Q: What does transition-state theory on r2SCAN+rVV10 give for bis(ethylbenzene)molybdenum adsorbed on a full inhibitor layer of trimethoxy(propyl)silane (bound by Si(nPr)(OMe)3 + H* → SiC5H13O2* + CH4O; 2.8 per nm²), less one molecule per cell, on amorphous SiO$_{2}$ surface with an OH density of 4.1 nm⁻² (A = 1.45 nm², P = 10 Pa) (remark: not checked against measurements; one patch of a glass that a learned potential made; the slab has a lower form; with estimated vibrations)?
A: The log10 of the equilibrium site occupancy (fraction of sites) by the intact molecule at 250 °C, neglecting reactions is -6.6.

Q: What does transition-state theory on optB88-vdW//r2SCAN+rVV10 give for acetic acid adsorbed on amorphous Ta$_{2}$O$_{5}$ surface with an OH density of 4.7 nm⁻² (A = 1.27 nm², P = 10 Pa) (remark: not checked against measurements; one patch of a glass that a learned potential made; the slab has a lower form)?
A: The log10 of the equilibrium site occupancy (fraction of sites) by the intact molecule at 250 °C, neglecting reactions is 0.0.